Formula & Case & Functional & Remark & Free energy of activation ΔG$_{act}$ (25 °C, max. rise from reactants or any prior minimum) [kJ mol⁻¹] & lg(k/s⁻¹) per bond from Eyring theory at 25 °C and c(etchant) = 1 mol/L \\
\hline
the aqueous cleavage of the Si-N bond of Si(NH2)F2-NHSiH3 (a cluster model of silicon nitride) by water (helped by NH3) & 3 further explicit waters, etchant at 1 mol/L, associative path & LC-ωPBE-D3(BJ)/SMD//B3LYP-D4 & this method missed its lab check; ωB97M-V's Si-N barriers are far below those from measured etch rates & 43.2 & 5.2 \\